DFT results

1. Tl₂HgGeO₄ in I-42m, No. 121: HSE calculated lowest direct bandgap 1.70 eV
2. K₂NaAlAs₂ in Ibam, No. 72: HSE calculated lowest direct bandgap 2.09 eV
3. Na₃Ag₂Cu(CN)₆ in C2/m, No. 12: HSE calculated lowest direct bandgap 3.69 eV
4. Ba3GaSnH5 in R3m: HSE calculated lowest direct bandgap 1.47 eV
5. Rb₂NiP₂ in Cmcm, No. 63: GGA-PBE calculated lowest direct bandgap 0.65 eV
6. (H₂S)(Br₂) in Imm2, No. 44: HSE calculated lowest direct bandgap 1.98 eV
7. LiGaTe₂ in P4₁2₁2, No. 92: HSE calculated lowest direct bandgap 2.47 eV; vs observed: LiGaTe2 (chalcopyrite, I-42d): band gap 2.31 eV
8. NaGaGeAs₂ in P6₃mc, No. 186: r²SCAN calculated lowest direct bandgap 0.59 eV
9. Mg2NiH4 in I-42m: HSE calculated lowest direct bandgap 2.79 eV; vs observed: Mg2NiH4 (low-temperature monoclinic, C2/c): band gap 1.68 eV (powder, resistivity and reflection)
10. Cs₃Rb₂CuSb₂ in R-3m, No. 166: HSE calculated lowest direct bandgap 2.07 eV
11. tetragonal SrMoO₄: r²SCAN+U calculated lowest direct bandgap 4.20 eV
12. RbBeB3O6 in R3: HSE calculated lowest direct bandgap 7.35 eV